Simulation summary

compound, space group, system, functional, remark, result
MoW2Ta2N5, "P-6m2, hexagonal", "Hf_Ta, 1 in 8", GGA-PBEsol, "doubtful: the cells may differ in a second way, such as a distortion that only some of them made, so their differences needn't come from the stated change", DOS within ~0.4 eV of EF 0.314 states/eV per atom
L12 Ni3Pt, "Pm-3m, cubic", "Mo_Pt, 1 in 8", r²SCAN, -, substitution energy E_sub 1.1 eV